First-principles data

Within PBEsol, CsGeO6Cl in P312 is found to have an elastic constant C44 of 13.60 GPa, a ν_VRH of 0.301, a vL (polycrystal) of 5.022 km s⁻¹, a polycrystalline shear wave velocity of 2.679 km s⁻¹ and a θD from the mean sound velocity of 364.1 K.